According to RPBE at r2SCAN's lattice, Mg on Ga's site next to S on As's site in zinc-blende GaAs (F-43m) (charge 0, C3v symmetry) has a mean distance from S to 3 Ga neighbours (for the defect's S, 64-site cell, one k-point) of 2.446 Å and a bond length Mg-S (at the defect, 64-site cell, one k-point) of 2.465 Å. At the PBEsol at r2SCAN's lattice level, a S_N-Cd_Ga pair in wurtzite gallium mononitride (P6₃mc) (q = 0, point group Cs) shows a mean distance from S to 3 Ga neighbours (for the defect's S) of 2.222 Å.